crystal, symmetry, case, functional, result
FeO4Pr, C2/c, -, r2SCAN, formation energy per atom -2.19 eV/atom
BaCd4S5, P-4m2, "wavelength: 355, thickness: 2000, diameter: 80, bias: 5, gap: HSE06, bands: semilocal", "HSE06, with r2SCAN's spin-orbit correction", theoretical bandgap of the photodiode absorber 2.45 eV
CrS3Y, Pnma, -, "r2SCAN, without spin-orbit coupling, averaged at 300 K, over all directions", mean hole effective mass m_h* 2.94 m₀
Ag2LuPd2, C2/m, -, r2SCAN, ρ_calc 11.41 g/cm^3; energy relative to the most stable decomposition products 115 meV atom⁻¹; crystal binding energy relative to isolated atoms 4.14 eV/atom; density of states at the Fermi level 0.40 per eV per atom
C2N2Nb2TaTi, R-3m, -, r2SCAN, ρ_calc 8.90 g/cm^3; crystal binding energy relative to isolated atoms 7.25 eV/atom; density of states at the Fermi level 0.464 per eV per atom
scandium(III) sulfide, C2/m, -, r2SCAN, B_0 63 GPa
Cd2Ni3O8, C2/m, -, r2SCAN+rVV10, formation energy per atom -1.11 eV/atom
O4Sc7Zr, R3m, -, "phonons alone in r2SCAN, at 300 K", electron MFP at 300 K from r²SCAN 3.8 nm
Zn7O6S, C2, -, r2SCAN, B_0 135 GPa
SnTe3, P4/mmm, (111)-oriented surface, r2SCAN+rVV10, γ_surf 0.35 J/m2
xenotime yttrium phosphate, I4_1/amd, (100)-oriented surface, r2SCAN+rVV10, γ_surf 0.92 J/m2
Ga6In3N2O12Sc, P3m1, -, r2SCAN, B_0 196 GPa
CaO3Pt, R-3, -, r2SCAN, ρ_calc 7.38 g/cm^3; energy relative to the most stable decomposition products 76 meV atom⁻¹; crystal binding energy relative to isolated atoms 4.97 eV/atom
N4Sc2W, Fd-3m, -, an optimally tuned hybrid (PBE-based), optimally tuned α_SR 15.7 %; spread Ω of the Wannier function used in the optimal tuning 1.79 Å²
rutile-type rhodium dioxide, -, -, r2SCAN, elastic shear modulus 90 GPa; modulus of elasticity in tension 243 GPa
CaO2Pd, C2/m, -, r2SCAN, high-frequency dielectric constant ε_∞ (r2SCAN) 5.33
B2LaLuO6, P-1, -, r2SCAN, ρ_calc 6.00 g/cm^3; crystal binding energy relative to isolated atoms 7.07 eV/atom
CdGa3SnP5, P1, (2-10) surface, r2SCAN+rVV10, γ_surf 0.95 J/m2
Al2As2SZn, Cmc2_1, -, HSE06, theoretical energy gap 2.95 eV
Ga8Sn3Te17, P4, -, r2SCAN+rVV10, volume 31.5 Å^3/atom
MgO8P2Sn, C2/m, -, a fit to the RPA's screening (on r2SCAN's bands), range-separation parameter μ 1.45 Å⁻¹
Al14GeTa2Zn3, R-3m, -, r2SCAN, elastic shear modulus 35 GPa; modulus of elasticity in tension 94 GPa
BNi4Si, P4/nbm, "(201)-oriented surface, non-spin-polarized", r2SCAN, γ_surf 2.30 J/m2
Ir2NiSr2, Immm, -, r2SCAN, ρ_calc 9.42 g/cm^3; energy relative to the most stable decomposition products 30 meV atom⁻¹; crystal binding energy relative to isolated atoms 4.74 eV/atom; density of states at the Fermi level 0.43 per eV per atom